First-principles data

Compound & Symmetry & System & Functional & Remark & Result & observed \\
\hline
FeB & No. 63 & (001) surface plane, 7.4 Å thick film & GGA-PBE & doubtful: it includes the strain energy of another functional's geometry & E$_{surf}$ 3.01 J m⁻² & - \\
GdPd2P2 & I4/mmm & (100) surface, 8.2 Å film & PBE+U & doubtful: it includes the strain energy of another functional's geometry & E$_{surf}$ 1.12 J m⁻² & - \\
MnS & No. 166 & - & GGA-PBE & - & largest atomic spin magnetic moment 4.042 μB & MnS (α, Fm-3m): ordered moment = 5 μB (for Mn, low temperature, neutron diffraction) \\
BaTiSe$_{2}$H$_{2}$ & No. 25 & Bi substituting for Se (Bi$_{\mathrm{Se}}$) (6-fold site), substituted fraction x = 1/8 & r²SCAN+rVV10 & - & calculated gap between the highest occupied and lowest unoccupied levels 0.000 eV & - \\